First-principles data

Mg2YCa (P4/mmm, no. 123); DFT (r2SCAN); reflectance (450 nm): 46 %; reflectance (550 nm): 49 %; reflectance (633 nm): 57 %; reflectance (650 nm): 59 %
Y4GaCSb (Cmcm); DFT (r2SCAN); interband ε2 (3 eV): 12; interband ε2 (5 eV): 7.4
CuRb2Br3Cl (Immm, no. 71); r²SCAN+U+rVV10; net magnetic moment: 0.14 μB/atom
Ta2TiMg2O8 (C2/c, no. 15); r²SCAN+U; field gradient Vzz (Mg): 1.58 ×10²¹ V/m²; field gradient's asymmetry (Mg): 0.58; quadrupole coupling size (Mg): 7.60 MHz; highest NQR line (Mg): 2.16 MHz; field gradient Vzz (Ti): 5.04 ×10²¹ V/m²; field gradient's asymmetry (Ti): 0.69